At the HSE06 level, a W interstitial (Wᵢ) in monoclinic hafnium oxide (P2₁/c) (in its lowest form at each charge) (remark: not checked against measurements) shows a formation energy change ΔE_form at the VBM for defect charge +2 and a -1.5% hydrostatic change in cell volume of 256 meV, a formation energy change ΔE_form at the VBM for defect charge +2 and a +1.5% hydrostatic change in cell volume of -278 meV, a strain-induced shift in formation energy under -2% in-plane biaxial strain on (001), q = +2, EF = E_VBM of 231 meV, a strain-induced shift in formation energy under +2% in-plane biaxial strain on (001), q = +2, EF = E_VBM of -330 meV, a ΔEf (q = +2, EF = E_VBM) at -1% strain under uniaxial stress along [100] of 15 meV and a ΔEf (q = +2, EF = E_VBM) at +1% strain under uniaxial stress along [100] of -17 meV. At the HSE06 level, Sc on Zr's site next to a vacancy of O in monoclinic ZrO2 (P21/c) (in its lowest form at each charge) (remark: the supercell may bias an open shell's anisotropy; not checked against measurements) shows a change in defect formation energy at -1.5% volumetric strain under hydrostatic deformation, charge state 0 of -31 meV, a change in defect formation energy at +1.5% volumetric strain under hydrostatic deformation, charge state 0 of 35 meV, an E_form(ε_biax = -2%) − E_form(ε_biax = 0), (001) plane, q = 0 of -66 meV, an E_form(ε_biax = +2%) − E_form(ε_biax = 0), (001) plane, q = 0 of 17 meV, a change in defect formation energy at -1% strain under uniaxial stress along [100], charge state 0 of 3 meV and a change in defect formation energy at +1% strain under uniaxial stress along [100], charge state 0 of -3 meV. According to HSE06, N on C's site next to Sn on C's site in C (Fd-3m) (in its lowest form at each charge) has a formation energy change ΔE_form at the VBM for defect charge +1 and a -1.5% hydrostatic change in cell volume of 710 meV, a formation energy change ΔE_form at the VBM for defect charge +1 and a +1.5% hydrostatic change in cell volume of -692 meV, a change in defect formation energy at -2% biaxial strain in the (001) plane, most favorable orientation, charge state +1, Fermi level at the VBM of 1815 meV, a change in defect formation energy at +2% biaxial strain in the (001) plane, most favorable orientation, charge state +1, Fermi level at the VBM of -1367 meV, a formation energy at -1% strain under [110] uniaxial stress relative to the unstrained crystal, charge state +1, energetically most favourable orientation, Fermi level at the valence band maximum of 445 meV and a formation energy at +1% strain under [110] uniaxial stress relative to the unstrained crystal, charge state +1, energetically most favourable orientation, Fermi level at the valence band maximum of -358 meV. At the HSE06 level, the complex formed by a substitutional C impurity at the N site and a substitutional Mg impurity at the Al site (C_N–Mg_Al) in wurtzite aluminum nitride (P6₃mc) (in its lowest form at each charge) (remark: the spin is unsure; not checked against measurements) shows a change in defect formation energy at -1.5% volumetric strain under hydrostatic deformation, charge state 0 of 173 meV, a change in defect formation energy at +1.5% volumetric strain under hydrostatic deformation, charge state 0 of -172 meV, an E_form(ε_biax = -2%) − E_form(ε_biax = 0), (001) plane, q = 0 of 460 meV, an E_form(ε_biax = +2%) − E_form(ε_biax = 0), (001) plane, q = 0 of -483 meV, a ΔE_form (-1% strain, uniaxial stress ∥ [100], q = 0, most stable orientation) of 35 meV and a ΔE_form (+1% strain, uniaxial stress ∥ [100], q = 0, most stable orientation) of -122 meV. At the HSE06 level, the complex formed by a substitutional Sc impurity at the Si site and an O interstitial (Sc_Si–Oᵢ) in 4H-silicon carbide (in its lowest form at each charge) (remark: not checked against measurements) shows a formation energy change ΔE_form at the VBM for defect charge -1 and a -1.5% hydrostatic change in cell volume of 418 meV, a formation energy change ΔE_form at the VBM for defect charge -1 and a +1.5% hydrostatic change in cell volume of -409 meV, a strain-induced shift in formation energy under -2% in-plane biaxial strain on (001), q = -1, EF = E_VBM of 1302 meV, a strain-induced shift in formation energy under +2% in-plane biaxial strain on (001), q = -1, EF = E_VBM of -1420 meV, a formation energy at -1% strain under [100] uniaxial stress relative to the unstrained crystal, charge state -1, energetically most favourable orientation, Fermi level at the valence band maximum of 73 meV and a formation energy at +1% strain under [100] uniaxial stress relative to the unstrained crystal, charge state -1, energetically most favourable orientation, Fermi level at the valence band maximum of -368 meV. According to HSE06, the complex formed by a substitutional Cu impurity at the Ga site and a Ga-on-As antisite (Cu_Ga–Ga_As) in zinc-blende gallium arsenide (F4̄3m) (in its lowest form at each charge) has a formation energy change ΔE_form at the VBM for defect charge -2 and a -1.5% hydrostatic change in cell volume of 11 meV, a formation energy change ΔE_form at the VBM for defect charge -2 and a +1.5% hydrostatic change in cell volume of -20 meV, a change in defect formation energy at -2% biaxial strain in the (001) plane, most favorable orientation, charge state -2, Fermi level at the VBM of -189 meV, a change in defect formation energy at +2% biaxial strain in the (001) plane, most favorable orientation, charge state -2, Fermi level at the VBM of -337 meV, a formation energy at -1% strain under [110] uniaxial stress relative to the unstrained crystal, charge state -2, energetically most favourable orientation, Fermi level at the valence band maximum of -166 meV and a formation energy at +1% strain under [110] uniaxial stress relative to the unstrained crystal, charge state -2, energetically most favourable orientation, Fermi level at the valence band maximum of -116 meV. According to HSE06, the complex formed by a substitutional Si impurity at the Ga site and a substitutional Zn impurity at the Ga site (Si_Ga–Zn_Ga) in wurtzite gallium nitride (P6₃mc) (in its lowest form at each charge) (remark: not checked against measurements) has a change in defect formation energy at -1.5% volumetric strain under hydrostatic deformation, charge state 0 of -74 meV, a change in defect formation energy at +1.5% volumetric strain under hydrostatic deformation, charge state 0 of 70 meV, an E_form(ε_biax = -2%) − E_form(ε_biax = 0), (001) plane, q = 0 of -152 meV, an E_form(ε_biax = +2%) − E_form(ε_biax = 0), (001) plane, q = 0 of 124 meV, a ΔE_form (-1% strain, uniaxial stress ∥ [100], q = 0, most stable orientation) of -28 meV and a ΔE_form (+1% strain, uniaxial stress ∥ [100], q = 0, most stable orientation) of 15 meV. At the HSE06 level, Ge on Al's site next to Zr on Al's site in alpha-Al2O3 (R-3c) (in its lowest form at each charge) (remark: not checked against measurements) shows a formation energy change ΔE_form at the VBM for defect charge -2 and a -1.5% hydrostatic change in cell volume of 723 meV, a formation energy change ΔE_form at the VBM for defect charge -2 and a +1.5% hydrostatic change in cell volume of -701 meV, a strain-induced shift in formation energy under -2% in-plane biaxial strain on (001), q = -2, EF = E_VBM of 1901 meV, a strain-induced shift in formation energy under +2% in-plane biaxial strain on (001), q = -2, EF = E_VBM of -2253 meV, a ΔEf (q = -2, EF = E_VBM) at -1% strain under uniaxial stress along [100] of 322 meV and a ΔEf (q = -2, EF = E_VBM) at +1% strain under uniaxial stress along [100] of -406 meV. At the HSE06 level, the complex formed by a substitutional Be impurity at the Ga site and a substitutional Fe impurity at the Ga site (Be_Ga–Fe_Ga) in beta-gallium oxide (C2/m) (in its lowest form at each charge) (remark: the supercell may bias an open shell's anisotropy; not checked against measurements) shows a change in defect formation energy at -1.5% volumetric strain under hydrostatic deformation, charge state 0 of -111 meV, a change in defect formation energy at +1.5% volumetric strain under hydrostatic deformation, charge state 0 of 100 meV, an E_form(ε_biax = -2%) − E_form(ε_biax = 0), (001) plane, q = 0 of -396 meV, an E_form(ε_biax = +2%) − E_form(ε_biax = 0), (001) plane, q = 0 of 367 meV, a change in defect formation energy at -1% strain under uniaxial stress along [100], charge state 0 of -30 meV and a change in defect formation energy at +1% strain under uniaxial stress along [100], charge state 0 of 23 meV. According to HSE06, Ga on Sn's site next to In on Sn's site in rutile SnO2 (P42/mnm) (in its lowest form at each charge) (remark: the pair may not be bound; not checked against measurements) has a formation energy change ΔE_form at the VBM for defect charge -2 and a -1.5% hydrostatic change in cell volume of 26 meV, a formation energy change ΔE_form at the VBM for defect charge -2 and a +1.5% hydrostatic change in cell volume of -32 meV, a strain-induced shift in formation energy under -2% in-plane biaxial strain on (001), q = -2, EF = E_VBM of 71 meV, a strain-induced shift in formation energy under +2% in-plane biaxial strain on (001), q = -2, EF = E_VBM of -97 meV, a ΔEf (q = -2, EF = E_VBM) at -1% strain under uniaxial stress along [100] of 12 meV and a ΔEf (q = -2, EF = E_VBM) at +1% strain under uniaxial stress along [100] of -5 meV. According to HSE06, the complex formed by a substitutional N impurity at the O site and a substitutional Y impurity at the Ti site (N_O–Y_Ti) in anatase (titanium dioxide) (in its lowest form at each charge) (remark: the pair may not be bound; not checked against measurements) has a formation energy change ΔE_form at the VBM for defect charge -2 and a -1.5% hydrostatic change in cell volume of 358 meV, a strain-induced shift in formation energy under -2% in-plane biaxial strain on (001), q = -2, EF = E_VBM of 568 meV and a formation energy at -1% strain under [100] uniaxial stress relative to the unstrained crystal, charge state -2, energetically most favourable orientation, Fermi level at the valence band maximum of 103 meV. At the HSE06 level, Ga on Si's site next to N on O's site in alpha-quartz SiO2 (P3221) (in its lowest form at each charge) (remark: the supercell may bias an open shell's anisotropy; depends on the cell's size; not checked against measurements) shows a formation energy change ΔE_form at the VBM for defect charge +1 and a -1.5% hydrostatic change in cell volume of -13 meV, a formation energy change ΔE_form at the VBM for defect charge +1 and a +1.5% hydrostatic change in cell volume of 24 meV, a strain-induced shift in formation energy under -2% in-plane biaxial strain on (001), q = +1, EF = E_VBM of 92 meV, a strain-induced shift in formation energy under +2% in-plane biaxial strain on (001), q = +1, EF = E_VBM of -51 meV, a formation energy at -1% strain under [100] uniaxial stress relative to the unstrained crystal, charge state +1, energetically most favourable orientation, Fermi level at the valence band maximum of -69 meV and a formation energy at +1% strain under [100] uniaxial stress relative to the unstrained crystal, charge state +1, energetically most favourable orientation, Fermi level at the valence band maximum of -85 meV. According to HSE06, the complex formed by a substitutional Ga impurity at the In site and a F interstitial (Ga_In–Fᵢ) in cubic indium oxide (in its lowest form at each charge) (remark: the supercell may bias an open shell's anisotropy; not checked against measurements) has a change in defect formation energy at -1.5% volumetric strain under hydrostatic deformation, charge state 0 of -5 meV, a change in defect formation energy at +1.5% volumetric strain under hydrostatic deformation, charge state 0 of 2 meV, a formation energy relative to the unstrained crystal at -2% biaxial strain in the (001) plane, most stable orientation, defect charge 0 of -31 meV, a formation energy relative to the unstrained crystal at +2% biaxial strain in the (001) plane, most stable orientation, defect charge 0 of -32 meV, a ΔE_form (-1% strain, uniaxial stress ∥ [110], q = 0, most stable orientation) of -41 meV and a ΔE_form (+1% strain, uniaxial stress ∥ [110], q = 0, most stable orientation) of -55 meV. According to HSE06, As on Ge's site next to Bi on Ge's site in diamond-cubic Ge (Fd-3m) (in its lowest form at each charge) (remark: the pair may not be bound) has a formation energy change ΔE_form at the VBM for defect charge +2 and a -1.5% hydrostatic change in cell volume of 140 meV, a formation energy change ΔE_form at the VBM for defect charge +2 and a +1.5% hydrostatic change in cell volume of -135 meV, a change in defect formation energy at -2% biaxial strain in the (001) plane, most favorable orientation, charge state +2, Fermi level at the VBM of 439 meV, a change in defect formation energy at +2% biaxial strain in the (001) plane, most favorable orientation, charge state +2, Fermi level at the VBM of 116 meV, a formation energy at -1% strain under [110] uniaxial stress relative to the unstrained crystal, charge state +2, energetically most favourable orientation, Fermi level at the valence band maximum of 192 meV and a formation energy at +1% strain under [110] uniaxial stress relative to the unstrained crystal, charge state +2, energetically most favourable orientation, Fermi level at the valence band maximum of 26 meV. At the HSE06 level, the complex formed by a substitutional Ag impurity at the Zn site and a substitutional Cl impurity at the S site (Ag_Zn–Cl_S) in zinc-blende ZnS (in its lowest form at each charge) (remark: not checked against measurements) shows a change in defect formation energy at -1.5% volumetric strain under hydrostatic deformation, charge state 0 of 90 meV, a change in defect formation energy at +1.5% volumetric strain under hydrostatic deformation, charge state 0 of -90 meV, a formation energy relative to the unstrained crystal at -2% biaxial strain in the (001) plane, most stable orientation, defect charge 0 of 87 meV, a formation energy relative to the unstrained crystal at +2% biaxial strain in the (001) plane, most stable orientation, defect charge 0 of -109 meV, a ΔE_form (-1% strain, uniaxial stress ∥ [110], q = 0, most stable orientation) of 19 meV and a ΔE_form (+1% strain, uniaxial stress ∥ [110], q = 0, most stable orientation) of -31 meV. At the HSE06 level, Al on Zr's site next to Si on Hf's site in HfZrO4 (Pc) (an ordered alloy, in its lowest form at each charge) (remark: not checked against measurements) shows a formation energy change ΔE_form at the VBM for defect charge -1 and a -1.5% hydrostatic change in cell volume of -138 meV, a formation energy change ΔE_form at the VBM for defect charge -1 and a +1.5% hydrostatic change in cell volume of 104 meV, a strain-induced shift in formation energy under -2% in-plane biaxial strain on (001), q = -1, EF = E_VBM of -396 meV, a strain-induced shift in formation energy under +2% in-plane biaxial strain on (001), q = -1, EF = E_VBM of 21 meV, a ΔEf (q = -1, EF = E_VBM) at -1% strain under uniaxial stress along [100] of 54 meV and a ΔEf (q = -1, EF = E_VBM) at +1% strain under uniaxial stress along [100] of -92 meV. According to HSE06, the complex formed by a substitutional N impurity at the O site and a substitutional Si impurity at the La site (N_O–Si_La) in A-type lanthanum oxide (in its lowest form at each charge) (remark: not checked against measurements) has a formation energy change ΔE_form at the VBM for defect charge -2 and a -1.5% hydrostatic change in cell volume of 76 meV, a formation energy change ΔE_form at the VBM for defect charge -2 and a +1.5% hydrostatic change in cell volume of -97 meV, a strain-induced shift in formation energy under -2% in-plane biaxial strain on (001), q = -2, EF = E_VBM of -54 meV, a strain-induced shift in formation energy under +2% in-plane biaxial strain on (001), q = -2, EF = E_VBM of -350 meV, a formation energy at -1% strain under [100] uniaxial stress relative to the unstrained crystal, charge state -2, energetically most favourable orientation, Fermi level at the valence band maximum of -83 meV and a formation energy at +1% strain under [100] uniaxial stress relative to the unstrained crystal, charge state -2, energetically most favourable orientation, Fermi level at the valence band maximum of -64 meV. According to HSE06, Ca on La's site next to F on O's site in rhombohedral LaAlO3 (R-3c) (in its lowest form at each charge) (remark: rough, as the host's stress is far from linear; the supercell may bias an open shell's anisotropy; depends on the cell's size; not checked against measurements) has a formation energy change ΔE_form at the VBM for defect charge +1 and a -1.5% hydrostatic change in cell volume of -20 meV, a formation energy change ΔE_form at the VBM for defect charge +1 and a +1.5% hydrostatic change in cell volume of 12 meV and a formation energy at -1% strain under [100] uniaxial stress relative to the unstrained crystal, charge state +1, energetically most favourable orientation, Fermi level at the valence band maximum of 29 meV. At the HSE06 level, Mg on Sc's site next to interstitial H in cubic Sc2O3 (Ia-3) (in its lowest form at each charge) (remark: not checked against measurements) shows a change in defect formation energy at -1.5% volumetric strain under hydrostatic deformation, charge state 0 of -2 meV, a change in defect formation energy at +1.5% volumetric strain under hydrostatic deformation, charge state 0 of -3 meV, a formation energy relative to the unstrained crystal at -2% biaxial strain in the (001) plane, most stable orientation, defect charge 0 of -102 meV, a formation energy relative to the unstrained crystal at +2% biaxial strain in the (001) plane, most stable orientation, defect charge 0 of -65 meV, a ΔE_form (-1% strain, uniaxial stress ∥ [110], q = 0, most stable orientation) of -38 meV and a ΔE_form (+1% strain, uniaxial stress ∥ [110], q = 0, most stable orientation) of -19 meV. According to HSE06, Au on Zn's site in zinc-blende ZnSe (F-43m) (in its lowest form at each charge) (remark: not checked against measurements) has a formation energy change ΔE_form at the VBM for defect charge +1 and a -1.5% hydrostatic change in cell volume of 44 meV, a formation energy change ΔE_form at the VBM for defect charge +1 and a +1.5% hydrostatic change in cell volume of -43 meV, a change in defect formation energy at -2% biaxial strain in the (001) plane, most favorable orientation, charge state +1, Fermi level at the VBM of 7 meV, a formation energy at -1% strain under [110] uniaxial stress relative to the unstrained crystal, charge state +1, energetically most favourable orientation, Fermi level at the valence band maximum of 43 meV and a formation energy at +1% strain under [110] uniaxial stress relative to the unstrained crystal, charge state +1, energetically most favourable orientation, Fermi level at the valence band maximum of -29 meV. According to HSE06, Hf on Si's site next to a vacancy of N in β-Si3N4 (P63/m) (in its lowest form at each charge) (remark: not checked against measurements) has a formation energy change ΔE_form at the VBM for defect charge +1 and a -1.5% hydrostatic change in cell volume of 115 meV, a formation energy change ΔE_form at the VBM for defect charge +1 and a +1.5% hydrostatic change in cell volume of -126 meV, a strain-induced shift in formation energy under -2% in-plane biaxial strain on (001), q = +1, EF = E_VBM of 147 meV, a strain-induced shift in formation energy under +2% in-plane biaxial strain on (001), q = +1, EF = E_VBM of -308 meV, a formation energy at -1% strain under [100] uniaxial stress relative to the unstrained crystal, charge state +1, energetically most favourable orientation, Fermi level at the valence band maximum of -45 meV and a formation energy at +1% strain under [100] uniaxial stress relative to the unstrained crystal, charge state +1, energetically most favourable orientation, Fermi level at the valence band maximum of -112 meV. At the HSE06 level, the complex formed by a substitutional B impurity at the Si site and a substitutional F impurity at the O site (B_Si–F_O) in HfSiO₄ (hafnium silicate) (I4₁/amd) (in its lowest form at each charge) (remark: not checked against measurements) shows a change in defect formation energy at -1.5% volumetric strain under hydrostatic deformation, charge state 0 of -90 meV, a change in defect formation energy at +1.5% volumetric strain under hydrostatic deformation, charge state 0 of 79 meV, an E_form(ε_biax = -2%) − E_form(ε_biax = 0), (001) plane, q = 0 of -118 meV, an E_form(ε_biax = +2%) − E_form(ε_biax = 0), (001) plane, q = 0 of 54 meV, a ΔE_form (-1% strain, uniaxial stress ∥ [100], q = 0, most stable orientation) of -57 meV and a ΔE_form (+1% strain, uniaxial stress ∥ [100], q = 0, most stable orientation) of -17 meV. According to HSE06, the Te vacancy (V_Te) in cubic zinc telluride (in its lowest form at each charge) (remark: not checked against measurements) has a formation energy change ΔE_form at the VBM for defect charge +2 and a -1.5% hydrostatic change in cell volume of 140 meV, a formation energy change ΔE_form at the VBM for defect charge +2 and a +1.5% hydrostatic change in cell volume of -141 meV, a change in defect formation energy at -2% biaxial strain in the (001) plane, most favorable orientation, charge state +2, Fermi level at the VBM of 268 meV, a change in defect formation energy at +2% biaxial strain in the (001) plane, most favorable orientation, charge state +2, Fermi level at the VBM of 0 meV, a formation energy at -1% strain under [110] uniaxial stress relative to the unstrained crystal, charge state +2, energetically most favourable orientation, Fermi level at the valence band maximum of 136 meV and a formation energy at +1% strain under [110] uniaxial stress relative to the unstrained crystal, charge state +2, energetically most favourable orientation, Fermi level at the valence band maximum of 4 meV. According to HSE06, a substitutional Se impurity at the P site (Se_P) in zinc-blende gallium phosphide (F4̄3m) (in its lowest form at each charge) (remark: not checked against measurements) has a formation energy change ΔE_form at the VBM for defect charge +1 and a -1.5% hydrostatic change in cell volume of 62 meV, a formation energy change ΔE_form at the VBM for defect charge +1 and a +1.5% hydrostatic change in cell volume of -61 meV, a strain-induced shift in formation energy under -2% in-plane biaxial strain on (001), q = +1, EF = E_VBM of 172 meV, a strain-induced shift in formation energy under +2% in-plane biaxial strain on (001), q = +1, EF = E_VBM of 40 meV, a ΔEf (q = +1, EF = E_VBM) at -1% strain under uniaxial stress along [110] of 83 meV and a ΔEf (q = +1, EF = E_VBM) at +1% strain under uniaxial stress along [110] of 10 meV.